First-principles data

We ran HSE06 hybrid DFT on Sr3Mn2O7 (space group I4/mmm) and found that its calculated band-gap energy is 2.18 eV.
When Au1 Ba8 Zn2 (space group C2/m) is calculated with r2SCAN meta-GGA, the net spin moment with SOC is 0.41 μB per formula unit.
We ran r2SCAN meta-GGA on Al1 Ga2 Ir1 (space group Cmcm) and found that its lightness (L*) is 74, its a* value is -2, its b* coordinate in CIELAB colour space is 0.00 and its C* (CIELAB color) is 2.
When CaYbBr4 (space group Cmmm) is calculated with r²SCAN+rVV10, the m_e* is 0.62 m₀.